{"compound": "monoclinic Pt₄S₄Se₃Te", "space_group": "Pm", "system": "neutral sulfur monovacancy (VS) (site 3 of 4), 24-atom supercell", "method": "r2SCAN+D3(BJ)", "electronic density of states near the Fermi level (within about 0.4 eV) [states/eV per atom]": 0.268}
{"compound": "trigonal ZnYMg", "space_group": "P31m", "method": "DFT-LDA", "electronic density of states near the Fermi level (within about 0.4 eV) [states/eV per atom]": 0.754}
{"compound": "rhombohedral InCaB₂O₆", "space_group": "R3̄", "system": "silicon at the indium position (SiIn), 1 out of 4", "method": "HSE06 hybrid DFT", "electronic density of states near the Fermi level (within about 0.4 eV) [states/eV per atom]": 0.351}
{"compound": "Sc3PtNi2", "space_group": "P4/mmm", "system": "Zr substituting for Sc (8-fold site), 1 in 12", "method": "AM05", "electronic density of states near the Fermi level (within about 0.4 eV) [states/eV per atom]": 0.720}
{"compound": "Ga2Al2N3P", "space_group": "R3m", "method": "DFT-LDA", "electronic density of states near the Fermi level (within about 0.4 eV) [states/eV per atom]": 0.103}
{"compound": "FeAl2", "space_group": "Fd-3m", "system": "neutral Fe vacancy, 24-atom cell", "method": "PBEsol+SOC", "remark": "doubtful", "electronic density of states near the Fermi level (within about 0.4 eV) [states/eV per atom]": 0.650, "total spin magnetic moment of the cell [μB]": 1.881, "highest spin moment of any atom [μB]": 1.320, "magnitude of the largest atomic orbital magnetic moment [μB]": 0.062}
{"compound": "rhombohedral Zn₂AgMg₄Sr", "space_group": "R3̄m", "system": "gold at the silver position (AuAg), 1 out of 4", "method": "MS-B86bl", "electronic density of states near the Fermi level (within about 0.4 eV) [states/eV per atom]": 0.412}
{"compound": "hexagonal Ti₅Ge₃", "space_group": "P6₃/mcm", "system": "lanthanum at the titanium position (LaTi) (15-fold site), 1 out of 20", "method": "rev-vdW-DF2", "electronic density of states near the Fermi level (within about 0.4 eV) [states/eV per atom]": 0.794}
{"compound": "cubic NiV₇", "space_group": "Im3̄m", "system": "copper at the nickel position (Cu_Ni), 1 out of 4", "method": "vdW-DF", "electronic density of states near the Fermi level (within about 0.4 eV) [states/eV per atom]": 1.384}
{"compound": "tetragonal Ni₂MgP₂", "space_group": "I4/mmm", "method": "DFT (PBEsol)", "electronic density of states near the Fermi level (within about 0.4 eV) [states/eV per atom]": 0.425}
{"compound": "monoclinic BiY₄As₂Se", "space_group": "P2/m", "system": "lutetium at the yttrium position (LuY) (next to 3 As, 2 Bi and 1 Se), 1 out of 16", "method": "r2SCAN meta-GGA", "electronic density of states near the Fermi level (within about 0.4 eV) [states/eV per atom]": 0.263}
{"compound": "monoclinic InPt₅", "space_group": "C2/m", "system": "neutral indium monovacancy (VIn), 36-atom supercell", "method": "r2SCAN meta-GGA", "electronic density of states near the Fermi level (within about 0.4 eV) [states/eV per atom]": 0.956}
{"compound": "orthorhombic Ag₆TiZr₂Hf₃", "space_group": "Cmm2", "method": "AM05", "electronic density of states near the Fermi level (within about 0.4 eV) [states/eV per atom]": 0.560}
{"compound": "tetragonal Al₂NiIr₂MnTi₂", "space_group": "P4̄m2", "method": "DFT (PBEsol)", "electronic density of states near the Fermi level (within about 0.4 eV) [states/eV per atom]": 0.479}
{"compound": "tetragonal Ag₂Mg₄Ca", "space_group": "P4₂/mnm", "system": "neutral magnesium monovacancy (VMg), 28-atom supercell", "method": "HSE06 hybrid DFT", "electronic density of states near the Fermi level (within about 0.4 eV) [states/eV per atom]": 0.332}
{"compound": "monoclinic RhPO₅", "space_group": "C2/c", "method": "DFT (PBEsol)", "electronic density of states near the Fermi level (within about 0.4 eV) [states/eV per atom]": 0.540, "highest spin moment of any atom [μB]": 0.000}